DFT results

crystal, system, method, remark, result
normal-density amorphous SiO₂ generated by bond switching, "reaction Si-O + NH3 → Si-NH2 + H-O of one molecule with one Si-O bond, at one 1.62 Å bond picked as typical, with the attacked Si bonded to 4 O, and the leaving O to 2 Si at an angle of 157° to the bond", rev-vdW-DF2 on r²SCAN+rVV10 geometries, the same calculation in r2SCAN+rVV10 missed its lab check on reaction energies; the glass is a bond-switching model, overall reaction energy from the free gas molecule and guest-free glass to the product (negative if downhill) 1.23 eV
reaction Ru(chd)(CO)3* + O* → Ru(CO)3* + cyclo[CH(O)CH2CH2CHCHCH]* on Ru(0001), "chd: 1,3-cyclohexadiene", optB88-vdW//rev-vdW-DF2, this method puts whole depositions too far uphill, "reaction energy relative to isolated adsorbed species, without coadsorbate interactions 0.18 eV"
the reaction CH3C(O)CHC(CH2)O* → CH3C(O)CHCCH2* + O* on Mo(321), -, rev-vdW-DF2, not checked against measurements, "reaction energy relative to isolated adsorbed species, without coadsorbate interactions -1.24 eV"
"H-transfer step from adsorbed CH₃CH₂C(O)CHCCHCH to the Ir(211) surface, CH₃CH₂C(O)CHCCHCH* → CH₃CH₂C(O)CHCCHC* + H*", -, rev-vdW-DF2, not checked against measurements, "reaction energy relative to isolated adsorbed species, without coadsorbate interactions -0.28 eV"